Within PBE, PbSi5C6 (#156) is found to have a mass density of 4.967 g/cm³, a mean nearest-neighbour (NN) spacing of 1.911 Å, a length of lattice vector a of 3.194 Å, a lattice parameter c of 15.88 Å and a mean bond length between the Pb site and its 4 nearest neighbours of 2.183 Å.
K2TaSbO6 (#123) was studied in PBEsol, where its mass density equals 6.292 g/cm³, its mean nearest-neighbour (NN) spacing equals 2.151 Å, its length of lattice vector a equals 3.984 Å, its lattice parameter c equals 7.931 Å and its mean bond length between the Sb site and its 6 nearest neighbours equals 1.990 Å.
ScB5P6 (#189) was studied in PBE+D3(BJ), where its mass density equals 2.550 g/cm³, its mean nearest-neighbour (NN) spacing equals 1.926 Å, its length of lattice vector a equals 5.890 Å, its lattice parameter c equals 6.175 Å and its mean bond length between the Sc site and its 3 nearest neighbours equals 2.358 Å.
Within PBE, AgBr (silver bromide) (#216) (biaxially strained by +0.5% in the (001) plane) is found to have a mass density of 4.960 g/cm³, a mean nearest-neighbour (NN) spacing of 2.733 Å, a min. Br–1NN distance of 2.733 Å, a longest Br bond length in the first coordination shell of 2.733 Å and a lattice strain perpendicular to the (001) planes of -0.853 %. Measurements on unstrained AgBr (NaCl structure, Fm-3m) find a density of 6.5 g/cm³.